First-principles data

Calculations on Ti3InN (100) in #12 (17.7 Å film) with SCAN+rVV10 yield a work function of 4.01 eV. With DFT (PBEsol), we obtain for Ti2MoAl3 (100) in #65 (4.1 Å film) a work function of 4.34 eV. Calculations on the (111) surface of Rh3Sn in Pm-3m (9.0 Å film) with HSE06 hybrid DFT yield a work function of 4.68 eV. Calculations on the (101) surface of MgZr4Cu in P4/mmm (12.1 Å film) with DFT (PBEsol) yield a work function of 3.42 eV. Calculations on the (101) surface of Ti4WGe3 in I4/mcm (6.8 Å film) with DFT (PBEsol) yield a work function of 3.93 eV. With HSE06 hybrid DFT, we obtain for Ca3Ni2Ga4 (010) in #12 (4.3 Å film) a work function of 2.90 eV. With r²SCAN+SOC, we obtain for the (11-20) surface of Sc2InS in R3m (3.5 Å film) a work function of 3.35 eV. Calculations on Mg4SnSb (101) in #123 (7.8 Å film) with HSE06 hybrid DFT yield a work function of 3.66 eV. With DFT (PBEsol), we obtain for FeCo2Ni4 (11-20) in #160 (6.1 Å film) a work function of 4.53 eV. With r2SCAN meta-GGA, we obtain for Ru2Ni2Cu3 (11-20) in #160 (6.4 Å film) (remark: doubtful) a work function of 4.44 eV. Calculations on CuSn2 (100) in #62 (5.3 Å film) with HSEsol (remark: doubtful) yield a work function of 4.26 eV. Calculations on HfZrGe2 (010) in #26 (5.3 Å film) with r²SCAN+D3(BJ) yield a work function of 3.97 eV. With DFT-LDA, we obtain for a neutral Cl vacancy in a sheet of LuHCl (24-atom cell) (remark: doubtful) a work function of 4.03 eV. Calculations on a (10-10) film of HfNbCSn (about 8 Å thick) with optB86b-vdW yield a work function of 3.99 eV. Calculations on Sc8PdCu2 (110) in #12 (4.5 Å film) with HSE06 hybrid DFT yield a work function of 3.06 eV. With r2SCAN meta-GGA, we obtain for NbPtGe (010) in #11 (5.8 Å film) a work function of 4.62 eV. Calculations on a thin film exposing the (110) face of NbPd2 (about 9 Å thick) with vdW-DF3-opt1 yield a work function of 4.94 eV. Calculations on IrCu3 (11-20) in #166 (7.8 Å film) with vdW-DF3-opt2 yield a work function of 4.78 eV. Calculations on the (100) surface of Ba3Sr2Ca in Cmmm (6.6 Å film) with r2SCAN meta-GGA yield a work function of 2.33 eV. With DFT (PBEsol), we obtain for RuCo2Ni (11-20) in #160 (7.6 Å film) a work function of 4.53 eV. With DFT-LDA, we obtain for CaScSe2 (10-10) in #166 (5.7 Å film) a work function of 3.58 eV. Calculations on V2MoGe6 (001) in #21 (6.6 Å film) with LDA+SOC yield a work function of 4.53 eV. With HSE06 hybrid DFT, we obtain for neutral Ta on the Zr site (site 1 of 2) in a sheet of Zr2TaSnSe8 (36-atom cell) a work function of 5.40 eV. With HSE06 hybrid DFT, we obtain for Si3CSn2 (010) in #8 (7.7 Å film) a work function of 4.70 eV.